Simulation summary

| crystal | space group | system | method | remark | result | measured |
|---|---|---|---|---|---|---|
| Y2BiO2 | I4/mmm | - | RPBE | - | density of states within about 0.4 eV of the Fermi level 0.126 states/eV per atom | - |
| trigonal C$_{4}$Hf$_{2}$MoSi | P3m1 | Ti-on-Hf substitution (site 1 of 2), site fraction 1/8 | DFT (LDA) | - | density of states within about 0.4 eV of the Fermi level 0.475 states/eV per atom | - |
| orthorhombic CHfN$_{3}$Zr$_{3}$ | Pmmm | neutral N antisite on the C site, 32 atoms/cell | DFT-PBEsol | - | density of states within about 0.4 eV of the Fermi level 0.303 states/eV per atom | - |
| tetragonal titanium nitride | I4/mmm | neutral Ti vacancy, +3% biaxial strain in the (001) plane, 32-atom supercell | DFT-PBE | - | density of states within about 0.4 eV of the Fermi level 0.449 states/eV per atom | - |
| tetragonal intermetallic IrCo$_{2}$Ni$_{3}$Al$_{6}$ | I4/mmm | - | RPBE | - | density of states within about 0.4 eV of the Fermi level 0.494 states/eV per atom; spin polarisation near the Fermi level -9.23 %; largest spin moment on one atom 0.553 μB | - |
| trigonal TaMoN$_{2}$ (tantalum molybdenum nitride) | P3m1 | neutral Mo vacancy (site 1 of 2), 32 atoms/cell | DFT-r2SCAN | - | density of states within about 0.4 eV of the Fermi level 0.306 states/eV per atom | - |
| NiAs-type chromium monotelluride | - | (11$\bar{2}$0) facet, 8.1 Å thick film | DFT-PBEsol | - | density of states within about 0.4 eV of the Fermi level 0.637 states/eV per atom; spin polarisation near the Fermi level 41.59 %; largest spin moment on one atom 3.510 μB | - |
| hexagonal diiron arsenide | P$\bar{6}$2m | - | DFT-PBEsol | - | density of states within about 0.4 eV of the Fermi level 1.057 states/eV per atom; spin polarisation near the Fermi level -63.46 %; largest spin moment on one atom 2.282 μB | Fe2As (P4/nmm): ordered moment = 1.28 μB (for Fe, 290 K, Fe I site) |
| WTiN2 | P-3m1 | neutral N vacancy, 36-atom cell | AM05 | - | density of states within about 0.4 eV of the Fermi level 0.357 states/eV per atom | - |
| L21 GeNi$_{2}$Zn | - | neutral Ni vacancy, 32 atoms/cell | DFT-PBEsol | - | density of states within about 0.4 eV of the Fermi level 0.511 states/eV per atom | - |
| cubic triiron aluminide | Fm$\bar{3}$m | - | WC | doubtful: the average over energy may be far from the value at the Fermi level itself, and can even change the other way | density of states within about 0.4 eV of the Fermi level 1.063 states/eV per atom; spin polarisation near the Fermi level -15.12 % | - |
| W2MoGe2Si4 | Cm | Al substituting for Si (next to 2 Ge, 3 Mo, 3 Si and 2 W), 1 in 12 | DFT-PBEsol | - | density of states within about 0.4 eV of the Fermi level 0.197 states/eV per atom | - |
| SiC | Imm2 | neutral C-on-Si antisite (site 1 of 3), 30-atom cell | GFN1-xTB (tight binding) | - | density of states within about 0.4 eV of the Fermi level 0.078 states/eV per atom | - |
| orthorhombic intermetallic Ag$_{5}$CuSn$_{2}$ | Pmm2 | neutral interstitial O atom, 32 atoms/cell | DFT-r2SCAN | - | density of states within about 0.4 eV of the Fermi level 0.255 states/eV per atom | - |
| Si2GeSn | R3m | - | DFT-PBEsol | - | density of states within about 0.4 eV of the Fermi level 0.091 states/eV per atom | - |
| TiNbO4 | P-421m | - | DFT-r2SCAN | doubtful | density of states within about 0.4 eV of the Fermi level 0.408 states/eV per atom; spin polarisation near the Fermi level 70.75 % | - |